Calculated properties

Bis(ethylcyclopentadienyl)ruthenium adsorbed on a full inhibitor layer of butylsilane (bound by SiH3(nBu) → SiC4H11* + ½ H2; 6.1 per nm²) on bare copper(111) (supercell area of 1.48 nm²) was studied in r2SCAN+rVV10 (remark: not checked against measurements), where its E_ads of the molecule (negative = bound) equals -0.45 eV.
Within transition-state theory on r2SCAN+rVV10, tricarbonyl(trimethylenemethane)ruthenium adsorbed on a full inhibitor layer of (dimethylamino)trimethylsilane (bound by SiMe3(NMe2) + H* → SiC3H9* + C2H7N; 2.8 per nm²) on hydroxylated wurtzite ZnO(0001), with 5.6 bridging OH per nm² (1.44 nm² cell, gas at 10 Pa) (remark: not checked against measurements; the polar slab has an unscreened field; with estimated vibrations) is found to have a log10 of the equilibrium fractional coverage of the molecular (non-dissociated) precursor state at 250 °C, ignoring its reactions of -10.8.
A full inhibitor layer of butanethiol (bound by BuSH → C4H9S* + ½ H2) on Ru(0001), with a full layer of H in fcc hollows (1.57 nm² cell, 4.4 molecules per nm²) was studied in r2SCAN+rVV10 (remark: the full layer is unfavourable at 200 °C and 100 Pa; this layer may not form), where its diameter of the largest gap after removing the most weakly bound molecule equals 1.1 Å.
Within transition-state theory on optB88-vdW//r2SCAN+rVV10, the reaction O-[C4H12NSi]* + Hf(NO3)4 → O-Hf(NO3)3* + [C4H12NSi]NO3 at a full inhibitor layer of bis(dimethylamino)dimethylsilane (bound by SiMe2(NMe2)2 + H* → SiC4H12N* + C2H7N; 1.7 per nm²) on amorphous HfO2 with 6.7 OH per nm² (1.19 nm² cell, gas at 10 Pa) (remark: not checked against measurements; an unconfirmed saddle; one patch of a glass that a learned potential made; with estimated vibrations) is found to have a lg(k/s⁻¹) for the reaction starting from the adsorbed state, 250 °C of -8.0.